DFT results

| crystal | space group | case | theory | remark | result |
|---|---|---|---|---|---|
| one Ti atom on free-standing graphene with a trivacancy | - | - | r2SCAN+rVV10 | this method missed its lab check | E_sheet + E_free atom − E_sheet+atom at the most stable site 8.16 eV; energy at the most stable site relative to bulk Ti -3.29 eV; relative energy of the deepest site (zero: adatom on pristine sheet) -6.67 eV |
| cubic Mo (molybdenum) | No. 229 | F_Mo–O_i pair (with F off-center), 108-site supercell, F–O distance 2.43 Å, no shared host neighbors, F coordinated by 5 Mo and O by 5 Mo | PBEsol on rescaled r2SCAN geometries | not checked against measurements; may include binding to the vacancy beside F; the interaction reaches far, so further shells and periodic images may matter | pair binding energy (positive when binding is favorable) 2.657 eV |